DFT results

The (C_{Al} + Vac_{Al}) complex in α-aluminum(III) oxide (space group R-3c, rhombohedral) (charge 0, spin 1, about C1 symmetry, nucleus: O with 4 Al at 1.86 to 2.04 Å, 9.98 Å from the atom with the most spin) was studied in HSE06 (remark: the ground state is unsure), where its principal ¹⁷O hyperfine value (smallest in size) equals -2.59 MHz, its principal ¹⁷O hyperfine value (middle in size) equals -2.61 MHz, its principal ¹⁷O hyperfine value (largest in size) equals -35.9 MHz and its core-polarization part of the isotropic ¹⁷O hyperfine coupling equals 9.08 MHz.
Within HSE06, vanadium at the hafnium position in monoclinic hafnium(IV) oxide (space group P21/c, monoclinic) (charge -2, spin 3/2, about C1 symmetry, nucleus: O with 2 Hf at 1.99 to 2.01 Å and 1 V at 2.09 Å, 2.09 Å from the atom with the most spin) is found to have a principal ¹⁷O hyperfine value (smallest in size) of 0.79 MHz, a principal ¹⁷O hyperfine value (middle in size) of 1.45 MHz, a principal ¹⁷O hyperfine value (largest in size) of 2.72 MHz and a core-polarization part of the isotropic ¹⁷O hyperfine coupling of 0.12 MHz.
The (Nb_{Zr} + H_{i}) complex in monoclinic zirconium(IV) oxide (space group P21/c, monoclinic) (charge -1, spin 1/2, about C1 symmetry, nucleus: O with 2 Zr at 2.02 to 2.10 Å, 1 Nb at 2.10 Å and 1 H at 2.13 Å, 2.1 Å from the atom with the most spin) was studied in HSE06, where its principal ¹⁷O hyperfine value (smallest in size) equals -4.40 MHz, its principal ¹⁷O hyperfine value (middle in size) equals 5.93 MHz, its principal ¹⁷O hyperfine value (largest in size) equals 7.82 MHz and its core-polarization part of the isotropic ¹⁷O hyperfine coupling equals 1.30 MHz.
Ag_{Ga} in β-gallium sesquioxide (space group C2/m, monoclinic) (charge +1, spin 1/2, on the Ga site with 6 O at a mean 2.00 Å, about C1 symmetry, nucleus: O with 2 Ga at 1.87 to 2.00 Å and 1 Ag at 2.00 Å, 3.23 Å from the atom with the most spin) was studied in HSE06, where its principal ¹⁷O hyperfine value (smallest in size) equals -4.89 MHz, its principal ¹⁷O hyperfine value (middle in size) equals -5.10 MHz, its principal ¹⁷O hyperfine value (largest in size) equals -35.2 MHz and its core-polarization part of the isotropic ¹⁷O hyperfine coupling equals 8.05 MHz.
Within HSE06, the (Ga_{Mg} + Vac_{Mg}) complex in rock-salt magnesium monoxide (charge 0, spin 1/2, about Cs symmetry, nucleus: O with 5 Mg at 2.00 to 2.06 Å, 3.05 Å from the atom with the most spin, mean of 2 alike) (remark: HSE06, which gave the structure, may spread the hole too far) is found to have a principal ¹⁷O hyperfine value (smallest in size) of 2.06 MHz, a principal ¹⁷O hyperfine value (middle in size) of 2.07 MHz, a principal ¹⁷O hyperfine value (largest in size) of -14.8 MHz and a core-polarization part of the isotropic ¹⁷O hyperfine coupling of 4.55 MHz.
Os_{Si} in α-quartz silicon(IV) oxide (space group P3221, trigonal) (charge +2, spin 1, about C2 symmetry, nucleus: O with 2 Si at 1.58 to 1.63 Å, 4.1 Å from the atom with the most spin, mean of 2 alike) was studied in HSE06 (remark: the ground state is unsure), where its principal ¹⁷O hyperfine value (smallest in size) equals -0.31 MHz, its principal ¹⁷O hyperfine value (middle in size) equals -0.48 MHz, its principal ¹⁷O hyperfine value (largest in size) equals -1.74 MHz and its core-polarization part of the isotropic ¹⁷O hyperfine coupling equals 0.23 MHz.